Computed values

We ran r2SCANh on Ag15InAl16Se24S8 [P1] and found that its total magnetic moment per atom is 0.00 Bohr magnetons per atom. When Cu16Zn7SnGe8S32 [P-4] is calculated with r2SCANh, the total magnetic moment per atom is 0.00 Bohr magnetons per atom.